DFT results

Crystal, Space group, Theory, Remark, Result
C13H9CoN5O5, "C2/c, monoclinic", r²SCAN+rVV10 shifted to the HSE06 gap, -, onset of direct absorption at 1 per μm 3.99 eV; calculated onset above band gap 0.14 eV; onset of direct absorption at 10 per μm 5.63 eV; direct absorption at 589 nm 0.00 per μm; efficiency of an ideal solar cell 0.5 μm thick by direct absorption 0.0 %
La4RhAu3 intermetallic, "Pmm2, orthorhombic", r²SCAN, -, permittivity at 633 nm (ε1) -4.4; permittivity at 633 nm (ε2) 15
Sr2HfO4 (strontium hafnium oxide), "I4_1/acd, tetragonal", r²SCAN, -, quadrupole coupling size (Hf) 358 MHz; highest NQR line (Hf) 76.7 MHz
ScMn2Ga4 intermetallic, "I4/mmm, tetragonal", r²SCAN, -, shear modulus 57.8 GPa; Young's modulus 144 GPa; Poisson ratio 0.24; density 6.60 g/cm³; hydrostatic bulk modulus 92.4 GPa; universal anisotropy index 0.60
SrAg2Ga2, I4/mmm, r²SCAN, -, permittivity at 633 nm (ε1) -18; permittivity at 633 nm (ε2) 11
Cs2Ce2CdS6 (cesium cerium cadmium sulfide), "C2/m, monoclinic", r²SCAN + spin-orbit coupling, -, valence spin splitting 0.00 meV; valence spin splitting coefficient α 0.00 eV Å; conduction spin splitting 0.00 meV; conduction spin splitting coefficient α 0.00 eV Å
Sc3Co4Al intermetallic, "Pmmm, orthorhombic", r²SCAN, -, formation energy -0.31 eV/atom
KNaBeH4 (potassium sodium beryllium hydride), "P6_3, hexagonal", r²SCAN, -, distance to the next valence band 0.00 eV
KSiSe3, "P-1, triclinic", r²SCAN+rVV10, -, nearest neighbours (Si–Se) 2.20 Å; nearest neighbours (K–Se) 3.31 Å
Sr3GeBr2, "Immm, orthorhombic", r²SCAN+rVV10, -, bulk modulus 28 GPa
Co2FeV3(PO4)6, "P1, triclinic", r²SCAN+U, -, other spins edge below the valence band top 1.58 eV; other spins edge above the conduction band bottom 0.93 eV
RbPbTmCl6 (rubidium lead thulium chloride), "P312, trigonal", HSE06, 4f levels left out, calculated least direct gap 5.63 eV